First-principles data

LAK on r2SCAN geometries run on amorphous 1:1:2 indium-gallium-zinc oxide, O atom (bonded to 3 In; 2.87 Å from the defect) at an O vacancy (charge +2; the missing O was bonded to 3 In and 1 Zn; nearest metals In at 2.1 Å, In at 2.2 Å, Zn at 2.4 Å, In at 2.8 Å and Zn at 3.5 Å) (remark: such values missed their lab check; a learned potential made the glass; includes a lasting rearrangement of the glass) finished: ¹⁷O NMR quadrupolar coupling parameter C_Q = 5.28 MHz
HSE run on monoclinic InGaZnO4 (P2/m), interstitial boron diffusion, with its cations ordered, path: the lowest for long-range travel along one line, charge +3 (remark: not checked against measurements) finished: migration energy barrier = 1.38 eV